Computed values

the reaction N2H4* → NH2NH* + H* on Ru(10-15) / optB88-vdW//rev-vdW-DF2 (remark: not checked against measurements) / reaction energy at infinite separation of the adsorbed species: -0.52 eV
the reaction MoCl4* + B* → MoCl3* + BCl* on Mo(111) / RPBE//rev-vdW-DF2 (remark: this method puts whole depositions too far uphill) / reaction energy at infinite separation of the adsorbed species: -1.53 eV